| Compound | Space group | Theory | Remark | Result |
|---|---|---|---|---|
| cubic ScPtCuAl | F-43m | r²SCAN+D3(BJ)-ATM | - | atomic volume 15.2 Å3/atom |
| orthorhombic Ti2Cu3Ru | Cmmm | BLYP | doubtful: it includes the strain energy of another functional's geometry | E_form -0.12 eV atom⁻¹ |